{"compound": "Sc4PbAsTe2", "space_group": "P2/m", "method": "r²SCAN", "mean bond length between the Pb site and its 6 nearest neighbours [Å]": 2.870}
{"compound": "PbGe4S2Te3", "space_group": "Cm", "method": "GGA-PBEsol", "mean bond length between the Pb site and its 6 nearest neighbours [Å]": 3.064}
{"compound": "PbWSSe3", "space_group": "Pm", "method": "r²SCAN+rVV10", "mean bond length between the Pb site and its 6 nearest neighbours [Å]": 2.905}